zinc blende InP (space group F-43m), vacancy-mediated S diffusion on the P sublattice, path: the lowest for long-range travel, charge +2 / r2SCAN (remark: the pair may not be bound; this method missed its lab check) / lowest principal value of the elastic dipole difference, saddle point minus orientation-averaged ground state (positive = expansive): -2.5 eV / intermediate principal value of the saddle-point elastic dipole tensor relative to the orientation-averaged ground state (positive = expansive): -1.0 eV / maximum eigenvalue of the elastic dipole difference P_saddle − ⟨Pgs⟩, with ⟨ ⟩ the average over orientations (positive = expansive): 13.3 eV